{"compound": "AbbA BccB-stacked GaSe-type Ga₂SSe bilayer, upper layer S-Ga-Ga-Se and lower layer Se-Ga-Ga-S from the bottom", "system": "stacking order: bottom → top, anions: uppercase", "method": "rev-vdW-DF2", "remark": "not checked against measurements", "VBM relative to the vacuum level above [eV]": -5.777, "energy of the conduction band bottom with the top-side vacuum level set to zero [eV]": -4.113}